A Zn atom (bonded to 3 O; to 4 O without the defect; 3.86 Å from the defect) at an O vacancy holding one H (charge +1; as H on metal; the missing O was bonded to 1 Ga and 3 Zn; nearest metals Zn at 1.7 Å, Zn at 2.1 Å, Ga at 2.7 Å, Zn at 2.7 Å and Ga at 3.5 Å) in amorphous oxide with a metal composition of In:Ga:Zn = 1:3:6 was studied in DFT-r2SCAN (remark: such values missed their lab check; a learned potential made the glass), where its QCC C_Q for Zn-67 equals 48.7 MHz and its η (EFG) equals 0.18.
Within r2SCAN on r2SCAN+rVV10 geometries, a free-standing (001) film of 6 cation layers cut from antipolar orthorhombic (Pbca) Hf0.5Zr0.5O2 (indexed on a 10.0 × 5.2 × 5.1 Å cell, Hf and Zr in alternate planes, with 2 HF taken up on each face per 53 Å² cell) (remark: not checked against measurements) is found to have a surface energy per unit area (mean of both faces, relative to the crystal and free HF at 0 K) of 0.13 J/m², a formation energy relative to monoclinic P21/c bulk and gas-phase HF at 0 K of 76.6 meV per cation and an E(parent bulk) − E(monoclinic P21/c bulk) of 41.3 meV per cation.
One impact of a neutral 25 eV Ar atom on bare Si(111), with adatoms and rest atoms (2×2) (incident along the normal, on a line that passes 1.28 Å from Si 1.3 Å below the top and 1.35 Å from Si 1.8 Å below the top, slab at 0 K, depths below the host's highest atom, negative above it) was studied in r2SCAN molecular dynamics (remark: one trajectory, not a mean), where its rise in potential energy 34.5 fs into the simulation equals 10.18 eV, its rise in potential energy 45 fs into the simulation equals 9.28 eV, its rise in potential energy 87.2 fs into the simulation equals 17.12 eV, its rise in potential energy 165.2 fs into the simulation equals 14.18 eV, its rise in potential energy 237.2 fs into the simulation equals 12.56 eV and its rise in potential energy 288.2 fs into the simulation equals 11.21 eV.
the reaction SiH2I2* → SiHI2* + H* on Si-terminated NiSi2(111) precovered with 8.7 Cl per nm² (1.15 nm² cell) was studied in r2SCAN+rVV10//rev-vdW-DF2 (remark: the same calculation in rev-vdW-DF2 missed its lab check on clean surfaces' barriers; the surface itself rearranges; the layer rearranges into a higher form than its reference, and a lower one may exist), where its activation barrier relative to the adsorbed reactant equals 2.27 eV, its Ea,app (from the gas-phase reactant) equals 1.89 eV and its TS energy shift, covered minus clean surface, gas-referenced equals 1.66 eV.
Cl migration by the interstitial mechanism in MoSi2 (space group I4/mmm) (on the way Cl takes a site of Si and pushes that atom out) was studied in PBEsol on rescaled r2SCAN geometries (remark: not checked against measurements), where its 3D migration energy barrier Em without zero-point correction equals 1.75 eV and its 3D diffusion barrier with r2SCAN zero-point correction equals 1.72 eV.
An N atom (in C3H10NSi; bonded to H and Si, and to Si of the surface) of reacted SiMe3(NHSiMe3) (split into C3H9Si (on Si) and C3H10NSi (on Si)) on bare NiSi(010), in the setting Pnma, whose b is the shortest axis (coverage 0.44 per nm²) was studied in PBEsol ΔSCF on r2SCAN+rVV10 geometries (remark: its lab check passed, but had no case like this; the thin slab distorts; the surface is metastable, as it has a lower form; other products may be lower), where its N 1s binding energy (referenced to the Fermi level, calibrated to one measured line) equals 397.34 eV.
a 3-atom Mg cluster on monolayer MoSe2 (lowest flat-lying form) was studied in r2SCAN+rVV10, where its shortest Mg-Mg distance in the cluster equals 3.10 angstrom, its min. distance to a surface selenium atom equals 2.80 angstrom, its Bader net charge on the supported cluster (positive = electron-deficient) equals 2.02 e, its sum of the Hirshfeld spin moments of the cluster atoms equals 0.0 Bohr magnetons and its adhesion energy relative to the free cluster frozen in its supported geometry (positive = bound) equals 1.74 eV.
O interstitial in amorphous In-Ga-Zn-O (In:Ga:Zn = 1:1:2) (at a site where it rests at charge 0 as a peroxide ion, with O bonded to Ga at 1.89 Å, Ga at 1.97 Å, and O bonded to Zn at 2.10 Å, In at 2.14 Å, Fermi level at the conduction band minimum, against ½O2) was studied in DD-PBE0 (remark: a learned potential made the glass; not checked against measurements, and a related check on crystals missed; one site in one model; includes a lasting rearrangement of the glass), where its E_f (q = -2) equals -2.27 eV.